crystal & symmetry & functional & ΔH_mix relative to Si₃Ge (P4̄m2) and GeC₃ (P4̄m2) [meV per atom] \\
\hline
C1 Ge1 Si2 & #24 & SCAN & -67.62 \\